{"compound": "C9H5ClN2OS", "space_group": "P-1", "method": "r²SCAN + SOC", "spin-orbit-induced spin splitting in the valence band [meV]": 0.00, "valence-band spin-splitting strength αv [eV Å]": 0.00, "spin-splitting energy ΔE (CB) [meV]": 0.00, "linear spin-splitting coefficient of the conduction band [eV Å]": 0.00}
{"compound": "ScGeTaO6", "space_group": "P42nm", "method": "r²SCAN + SOC", "spin-orbit-induced spin splitting in the valence band [meV]": 0.00, "spin-splitting energy ΔE (CB) [meV]": 0.00}
{"compound": "MgSi2B12", "space_group": "Pnma", "method": "r²SCAN shifted to the HSE06 gap", "calculated offset of the absorption onset above the band gap [eV]": 0.47, "E_onset (direct absorption, α = 10/μm) [eV]": 3.63, "absorption coefficient at 589 nm from direct transitions [per μm]": 0.00, "ideal solar cell efficiency for a 0.5 μm thick absorber with direct absorption only [%]": 3.3}
{"compound": "C12H14BiBr5N2", "space_group": "P21", "method": "r²SCAN+rVV10", "average Bader charge of N [e]": -1.35, "average Bader charge of H [e]": 0.12, "average Bader charge of Bi [e]": 1.54, "average Bader charge of C [e]": 0.22, "average Bader charge of Br [e]": -0.63}
{"compound": "CaCo3Rh3As4", "space_group": "P-6m2", "method": "r2SCAN meta-GGA", "mean atomic volume [Å³/atom]": 15}
{"compound": "ScZrFe2", "space_group": "P4/mmm", "method": "r2SCAN meta-GGA", "3d orbital population per Sc atom (occupied states)": 1.9, "occupied Sc 3d band center relative to the Fermi level [eV]": -1.46, "4d orbital population per Zr atom (occupied states)": 3.3, "occupied Zr 4d band center relative to the Fermi level [eV]": -2.10, "3d orbital population per Fe atom (occupied states)": 6.8, "occupied Fe 3d band center relative to the Fermi level [eV]": -2.16}
{"compound": "Hf4C2As", "space_group": "Cmcm", "method": "r2SCAN meta-GGA", "free-carrier plasma frequency [eV]": 3.03, "√⟨v_F²⟩ [×10⁵ m/s]": 4.63, "product of resistivity and mean free path [×10⁻¹⁶ Ω m²]": 26.1, "smallest intraband plasma frequency [eV]": 2.23, "ħω_p (max) [eV]": 3.70, "figure of merit ρλ along the optimal transport axis [×10⁻¹⁶ Ω m²]": 18.1}
{"compound": "Y2MnO2Se2", "space_group": "P-4m2", "method": "r2SCAN meta-GGA", "mh* (ab plane) [m_0]": 0.89}